First-principles data

1. amorphous InGaZnO4 (cooled at 270 K/ps), O atom (bonded to 2 In and 2 Zn at 1.92 to 2.21 Å), defect-free, quenched sample 3: r²SCAN with semicore states (remark: such values missed their lab check; a learned potential made the glass) ¹⁷O quadrupolar coupling constant C_Q 3.65 MHz